1. amorphous In-Ga-Zn oxide (In:Ga:Zn = 3:1:2), Zn atom (bonded to 4 O; 3.33 Å from the defect) at an O vacancy (charge +2; the missing O was bonded to 2 In and 1 Zn; nearest metals Zn at 2.0 Å, In at 2.3 Å, In at 2.6 Å, Ga at 3.2 Å and Zn at 3.3 Å): LAK on r2SCAN geometries (remark: such values missed their lab check; a learned potential made the glass) quadrupole coupling C_Q of ⁶⁷Zn 25.4 MHz
2. α-quartz SiO2, iridium-on-silicon substitution, charge state 0, total spin 3/2, approximate point group C1: PBEsol on HSE06 geometries net spin on all the Ir atoms 1.73 electrons, net spin on all the O atoms 1.21 electrons, net spin on all the Si atoms 0.06 electrons
3. cobalt silicide (CoSi2) (Fm-3m, No. 225), fluorite lattice, pulled along [111], free to deform laterally and in shear: r2SCAN (remark: the structure may change to another form before the highest stress) transverse strain (perpendicular to the load and to [1-10], at 9.4% tensile strain) -2.8 %, transverse strain (perpendicular to the load and to [1-10], at 10% tensile strain) -3.0 %, transverse strain (perpendicular to the load and to [1-10], at 12.5% tensile strain) -3.5 %, transverse strain (perpendicular to the load and to [1-10], at 15% tensile strain) -3.9 %, transverse strain (perpendicular to the load and to [1-10], at 17.5% tensile strain) -4.3 %, transverse strain (perpendicular to the load and to [1-10], at 20% tensile strain) -4.6 %
4. a free-standing (011) film of 8 cation layers cut from polar orthorhombic (Pca21) HfO2, polar axis c, with 3 HF taken up on each face per 37 Å² cell: one-shot HSE06 on r2SCAN+rVV10 orbitals and geometries (remark: not checked against measurements; sensitive to the arrangement of H; the k-mesh can miss a band edge) ionisation energy (polarization's positive face) 6.80 eV, ionisation energy (polarization's negative face) 8.55 eV, electron affinity (polarization's positive face) 2.05 eV, electron affinity (polarization's negative face) 3.81 eV, computed band gap (counting any surface states) 4.8 eV